DFT results

| Crystal | System | Functional | Remark | Result |
|---|---|---|---|---|
| polar orthorhombic (Pca21) Hf0.5Zr0.5O2 with Sc on 6.25% of the cation sites, compensating vacancies on 1.56% of the O sites and uncompensated vacancies on 1.56% of the O sites | stress-free, one quasi-random Hf15Zr15Sc2O62 cell, uniform polarization reversal with the polar and spacer layers swapping roles | DFT-PBEsol | not checked against measurements | end-point energy difference of the switching path (final minus initial) at fixed dopant arrangement 18.3 meV per formula unit; switched charge density along c divided by two (P_s) 49.1 μC/cm2 |
| polar Pca2₁ phase of HfO2 with 3.12 cat.% Mg and compensating vacancies on 1.56% of O sites | (001) film at +3% biaxial strain, one quasi-random Hf31MgO63 cell, uniform polarization reversal through the tetragonal structure | DFT (LDA) | not checked against measurements; the tetragonal structure is no minimum here, so the path may pass by others | end-point energy difference of the switching path (final minus initial) at fixed dopant arrangement 8.0 meV per formula unit; switched charge density along c divided by two (P_s) 43.3 μC/cm2 |
| La,Al-codoped polar orthorhombic (Pca2_1) Hf0.5Zr0.5O2 with La on 3.12% and Al on 3.12% of the cation sites and compensating vacancies on 1.56% of the O sites | stress-free, one quasi-random Hf15Zr15LaAlO63 cell, uniform polarization reversal with the polar and spacer layers swapping roles | DFT-r2SCAN | not checked against measurements | end-point energy difference of the switching path (final minus initial) at fixed dopant arrangement 13.7 meV per formula unit; switched charge density along c divided by two (P_s) 45.4 μC/cm2 |
| Ti-substituted Pca2₁ Hf0.5Zr0.5O2, 12.5% of cation sites | stress-free, one quasi-random Hf14Zr14Ti4O64 cell, uniform polarization reversal with the polar and spacer layers swapping roles | r2SCAN+rVV10 | not checked against measurements | end-point energy difference of the switching path (final minus initial) at fixed dopant arrangement 0.1 meV per formula unit; switched charge density along c divided by two (P_s) 52.4 μC/cm2 |
| Ce-substituted Pca2₁ Hf0.25Zr0.75O2, 3.12% of cation sites | stress-free, one quasi-random Zr24Hf7CeO64 cell, uniform polarization reversal with the polar and spacer layers swapping roles | DFT-r2SCAN | not checked against measurements | end-point energy difference of the switching path (final minus initial) at fixed dopant arrangement -1.0 meV per formula unit; switched charge density along c divided by two (P_s) 50.6 μC/cm2 |
| polar Pca2₁ HfO2 with cation-site fractions of 3.12% Y and 3.12% Nb | stress-free, one quasi-random Hf30YNbO64 cell, uniform polarization reversal with the polar and spacer layers swapping roles | DFT (LDA) | not checked against measurements | end-point energy difference of the switching path (final minus initial) at fixed dopant arrangement 0.2 meV per formula unit; switched charge density along c divided by two (P_s) 56.7 μC/cm2 |
| Ce-substituted Pca2₁ HfO2, 6.25% of cation sites | stress-free, one quasi-random Hf30Ce2O64 cell, uniform polarization reversal with the polar and spacer layers swapping roles | DFT-PBEsol | not checked against measurements | end-point energy difference of the switching path (final minus initial) at fixed dopant arrangement 0.0 meV per formula unit; switched charge density along c divided by two (P_s) 51.8 μC/cm2 |
| polar orthorhombic (Pca21) ZrO2 with uncompensated vacancies on 3.12% of the O sites | stress-free, Zr32O62 cell, uniform polarization reversal with the polar and spacer layers swapping roles | DFT (LDA) | not checked against measurements; an electronic state is unsure | end-point energy difference of the switching path (final minus initial) at fixed dopant arrangement 11.3 meV per formula unit |